Computed values

Compound & Symmetry & System & Theory & Substitutional energy [eV] \\
\hline
potassium peroxide & P-62m, No. 189 & substitutional Cl on the O site (site 1 of 2), 1 of 18 replaced & SevenNet-0 (machine-learned potential) & -1.2 \\